{"formula": "Na2PtS2", "sg": "Immm", "case": "(010) surface, 9.9 Å film", "xc": "r2SCAN", "electron affinity (EA) [eV]": 4.81}
{"formula": "Au2Ag3", "sg": "R-3m", "case": "(10-11) facet, 9.9 Å film", "xc": "LDA", "workfunction [eV]": 4.99}
{"formula": "Nb3V8Ru", "sg": "R3m", "xc": "PBEsol", "elastic modulus C33 [GPa]": 301.4, "elastic modulus C44 [GPa]": 71.64, "ν_H": 0.345}
{"formula": "Sn5SiN8", "sg": "R-3m", "xc": "AM05", "volume [Å³/atom]": 12.4}
{"formula": "Ti2InGa", "sg": "P4/mmm", "case": "(1 1 0) facet, 4.1 Å film", "xc": "HSE06", "density of states within about 0.2 eV of the Fermi energy [states/eV per atom]": 1.180}
{"formula": "Mg3CdSn2O8", "sg": "Imm2", "case": "neutral missing O atom (v(O)) (next to 1 Cd, 1 Mg and 2 Sn), 28-atom cell, from the pure elements", "xc": "r2SCAN", "defect formation enthalpy ΔH_f [eV]": 4.25}
{"formula": "manganese distannide (MnSn2)", "sg": "I4/mcm", "case": "Nb atom occupying a Mn lattice site (Nb(Mn)), 1 in 8", "xc": "r2SCAN+rVV10", "remark": "doubtful", "substitution energy [eV]": -0.23}
{"formula": "Sb4Se3Te3", "sg": "Immm", "xc": "HSE06", "density of states within about 0.2 eV of the Fermi energy [states/eV per atom]": 0.493}